Calculated properties

crystal, space group, system, method, result
AgCNH2S2, I-42d, positive charge carriers (holes), r2SCAN with spin–orbit coupling, thermopower at 900 K for a doping level of 1e+18 cm⁻³ 814 uV/K; thermopower at 900 K for a doping level of 1e+19 cm⁻³ 615 uV/K; thermopower at 900 K for a doping level of 1e+20 cm⁻³ 417 uV/K; thermopower at 900 K for a doping level of 1e+21 cm⁻³ 217 uV/K
PbBi6Te10, R-3m, calculated at 300 K, r2SCAN+rVV10, size of cubic forces relative to harmonic forces in per cent for classical thermal motion 22; percentage of the inverse lifetime of heat-carrying phonons due to four-phonon collisions 9; coherence contribution to lattice thermal conductivity in percent 19
Ba2LaCu5S6, C2/m, at 300 K, r²SCAN, upper cut-off frequency enclosing 50% of the integrated spectral thermal conductivity κ(ω) for 100 nm grains 39 1/cm; upper cut-off frequency enclosing 90% of the integrated spectral thermal conductivity κ(ω) for 100 nm grains 108 1/cm
CsTa(PO4)2, C2/m, -, r²SCAN, E_above_hull 0.0 meV/atom; cohesive energy (E_coh) 5.87 eV per atom; density 4.12 g/cm3; SOC-corrected formation energy -2.686 eV per atom